Computed values

formula	system	functional	remark	Arrhenius activation energy of molecular desorption (250 °C) [eV]	log10 of the rate constant of molecular desorption in s⁻¹ (150 °C)	log10 of the rate constant of molecular desorption in s⁻¹ (250 °C)	log10 of the rate constant of molecular desorption in s⁻¹ (350 °C)	log10 of the rate constant of molecular desorption in s⁻¹ (450 °C)
amorphous SiO₂ surface with an OH density of 4.1 nm⁻²	hexanethiol adsorbed, 1.45 nm² supercell	transition-state theory on HSE06-D3(BJ)//r²SCAN+rVV10	not checked against measurements; one patch of a glass that a learned potential made; the slab has a lower form	1.05	5.4	7.8	9.4	10.6